First-principles data

We ran PBEsol on TiTaN2 in Pmmn and found that its Debye characteristic temperature from elastic data is 628.4 K. We ran r2SCAN on MgAs2 in I4_122 (at 1 GPa) and found that its lowest ω_opt(Γ) (< 0 if imaginary) is 84.00 cm-1, its average lattice thermal conductivity at room temperature is 6.943 W/m-K, its lattice contribution to the thermal conductivity normal to the c axis at room temperature is 5.898 W/m-K, its lattice contribution to the c-axis thermal conductivity at room temperature is 9.032 W/m-K and its average lattice thermal conductivity of the isotopically pure crystal at room temperature is 7.000 W/m-K. We ran PBEsol on LuNbO4 (lutetium orthoniobate) in Cmc2_1 and found that its direction-averaged optical dielectric constant is 5.175 and its directionally averaged long-wavelength refractive index is 2.275. When MnFeSi8 in Cmmm is calculated with LDA+SOC, the electronic density of states near the Fermi level (within about 0.4 eV) is 0.483 states/eV per atom, the highest spin magnetic moment among all atomic sites is 0.238 μ_B and the magnitude of the largest atomic orbital magnetic moment is 0.009 μ_B. We ran PET-OMAD-S (machine-learned potential) on Sc3ZnAl3Ge2 in P-62m and found that its second-order elastic constant C44 is 59.38 GPa, its Poisson's ratio (Voigt–Reuss–Hill average) is 0.366, its vL (polycrystal) is 5.151 km/s, its vt (polycrystal) is 2.366 km/s and its Debye characteristic temperature from elastic data is 307.1 K. We ran r2SCAN on InGaOSe2 in Cc (remark: doubtful: it relaxed to a cell whose proportions differ from the given one's by over 8%) and found that its volume per atom is 25 Å³/atom. When AlSbO4 in I-4 is calculated with MACE-MPA-0 (machine-learned potential), the Hill-averaged shear modulus GH is 12.02 GPa, the VRH-averaged elastic modulus E is 29.34 GPa, the second-order elastic constant C11 is 43.02 GPa, the second-order elastic constant C12 is -7.11 GPa, the second-order elastic constant C13 is 14.16 GPa and the second-order elastic constant C33 is 30.69 GPa. When CsKRb2Mg4P4 in I4mm (-1% biaxial strain in the (100) plane) is calculated with PBE0, the calculated energy band gap is 3.0 eV. We ran LDA on InGaAl2N3Sb in Pm and found that its formation energy is -0.6 eV/atom. We ran r2SCAN on Y2PdAg in P4/mmm and found that its lowest ω_opt(Γ) (< 0 if imaginary) is 81.54 cm-1. When Mg3ZnS2SeTe in Pm is calculated with r2SCAN, the direction-averaged optical dielectric constant is 4.709 and the directionally averaged long-wavelength refractive index is 2.170. When Mg4ZnO5 in I4/mmm is calculated with rigid-ion Morse (force field), the lowest ω_opt(Γ) (< 0 if imaginary) is 127.5 cm-1. We ran rVV10 on BiAlPAs in Cc and found that its calculated energy band gap is 0.4 eV. When CaInVF6 in P312 (-0.75% uniaxial strain along [0001]) is calculated with WC, the magnetic moment per atom is 0.2 μ_B/atom. When Na2LiOCl in P4/mmm is calculated with PBEsol, the electron effective mass m* is 0.39 m_e. When Pb3CdTe4 in Cmmm is calculated with PET-MAD-S 1.6 (machine-learned potential) (remark: without LO-TO splitting), the highest optical phonon frequency at Γ is 117 cm-1.